Simulation summary

We ran transition-state theory with Eckart tunneling on ωB97M-V//ωB97X-D3(BJ) on the gas-phase ligand exchange Al(CH3CH(CH3)O)(CH3)2 + Si2H6 → AlH(CH3)2 + CH3CH(CH3)OSiH2SiH3 (remark: not checked against measurements; overstated, as the saddle lies below the reactants) and found that its log10(k∞/cm³ molecule⁻¹ s⁻¹) at 100 °C is -18.0, its log10(k∞/cm³ molecule⁻¹ s⁻¹) at 200 °C is -16.7, its log10(k∞/cm³ molecule⁻¹ s⁻¹) at 300 °C is -16.4 and its log10(k∞/cm³ molecule⁻¹ s⁻¹) at 400 °C is -16.3. When N at the coincidence interface of Mo(110) with N-terminated wurtzite AlN(000-1) (one impurity atom per 0.84 nm², near-coincidence match of 6:5 surface cells, in-plane rotation 19.5°, misfit accommodated by straining AlN 1.4% and -0.6%) is calculated with r2SCAN (remark: this method missed its lab check; an idealized interface, with no sites tried inside the AlN; includes a transfer of charge that parted faces wouldn't have), the Rice-Wang ΔW_sep per solute, solute retained on the cleaved AlN surface (< 0 embrittling) is 0.95 eV and the change in Griffith work of interfacial separation due to the solute, per unit area, solute on the AlN free surface after cleavage is 0.18 J/m2. We ran DD-r²SCAN on Ge on N's site in β-Si3N4 (P63/m) (in its lowest form at each charge) (remark: not checked against measurements) and found that its relaxation volume for q = +1, EF at the VBM is 16.2 Å^3, its relaxation volume for q = +1, EF at the CBM is 18.5 Å^3, its slope of defect formation energy vs. (001) biaxial tensile strain, charge state +1, Fermi level at VBM is -727 meV/% and its ∂E_form/∂ε for [100] uniaxial loading with free lateral relaxation, tensile strain positive, charge +1, Fermi energy at the VBM is -209 meV/%. When tetragonal calcium silver germanide CaAg2Ge2 (I4/mmm) (crystal structure from r2SCAN) is calculated with r2SCAN, the resistivity–mean free path product for transport along a, constant-λ approximation is 18.6 ×10⁻¹⁶ Ω m², the ρλ along the c axis at constant λ is 11.9 ×10⁻¹⁶ Ω m² and the resistivity-mean free path product ρλ in the constant-λ approximation (from the orientationally averaged conductivity) is 15.7 ×10⁻¹⁶ Ω m². We ran optB88-vdW//rev-vdW-DF2 on the reaction Rh(acac)(CO)2(g) + 1/2 BH3(g) → Rh(s) + 1/2 BH2OC(CH3)(CHC(CH3)(O))(g) + 2 CHCOH(g) + 1/2 CO2(g) (acac: acetylacetonate) (remark: this method missed its lab check, putting depositions too far uphill) and found that its reaction energy (electronic) is 4.19 eV, its reaction free energy at 200 °C with each gas at 1 bar is 2.92 eV, its reaction free energy at 300 °C with each gas at 1 bar is 2.68 eV and its reaction free energy at 400 °C with each gas at 1 bar is 2.44 eV. When an unsupported 6-cation-layer ZrO2 (100) slab cleaved from the centrosymmetric orthorhombic Pbcn phase (Miller indices referred to a 5.0 × 5.6 × 5.2 Å cell, under +3% biaxial strain, clean surfaces) is calculated with r²SCAN+rVV10 (remark: not checked against measurements; the Pbcn crystal isn't quite a minimum), the CN_eff (cation layer 1 from the surface, two-face average) is 4.6, the CN_eff (cation layer 2 from the surface, two-face average) is 5.9 and the CN_eff (cation layer 3 from the surface, two-face average) is 5.9. We ran PBE0-D3(BJ)//ωB97X-D3(BJ) on the gas-phase ion-pair formation e⁻ + GaMe2(NMe3) → GaMe2⁻ + NMe3⁺ + e⁻ (remark: not checked against measurements) and found that its reaction threshold energy from thermochemistry at 0 K is 7.39 eV. When the reaction 15/4 Mo3Si(s) + Si3H8(g) → 9/4 Mo5Si3(s) + 4 H2(g) is calculated with optB88-vdW//rev-vdW-DF2 (remark: not checked against measurements), the reaction energy (electronic) is -2.47 eV, the reaction free energy at 200 °C with each gas at 1 bar is -3.95 eV, the reaction free energy at 300 °C with each gas at 1 bar is -4.23 eV and the reaction free energy at 400 °C with each gas at 1 bar is -4.51 eV.